Computed values

formula	space group	functional	C44 [GPa]	Hill-averaged Poisson ratio	Vickers hardness predicted by an empirical model [GPa]	aggregate compressional wave velocity VP [km s⁻¹]	shear sound speed (polycrystalline) [km s⁻¹]	Debye characteristic temperature from elastic data [K]
Al4PAs2Sb	R3m	PET-OMat-S (machine-learned potential)	32.18	0.260	5.443	5.640	3.211	366.5